First-principles data

* Cs₃LiHg₂Cl₉ (No. 164): r2SCAN+rVV10 formation energy per atom -1.60 eV per atom
* FeIr₃ (No. 139): r²SCAN formation energy per atom -0.10 eV per atom
* CmTc₂O₈ (No. 225): r²SCAN formation energy per atom -1.98 eV per atom
* ZrMn₄P₂ (No. 136): r²SCAN formation energy per atom -0.69 eV per atom
* CaMgPt₂P₂ (No. 26): r²SCAN formation energy per atom -1.08 eV per atom
* Fe₄CoIr₇ (No. 164): r²SCAN formation energy per atom -0.05 eV per atom
* La₄Mg₇Sn₆ (No. 12): r²SCAN formation energy per atom -0.62 eV per atom
* LaCo₂Al₉ (No. 141): r²SCAN formation energy per atom -0.39 eV per atom